gaseous MoI4, name: molybdenum tetraiodide; ωB97M-V//ωB97X-D3(BJ) (remark: not checked against measurements); adiabatic electron affinity (EA_a) 3.29 eV
gaseous SiH3Cl, name: chlorosilane; CCSD(T)//ωB97X-D3(BJ) (remark: the ion is at best metastable); adiabatic electron affinity (EA_a) -0.38 eV